1. t-tellurium, +0.75% uniaxial strain parallel to [112̄0]: DFT-LDA theoretical energy band gap 0.00 eV; vs experimental value: unstrained Te (P3121): band gap 0.34 eV (300 K)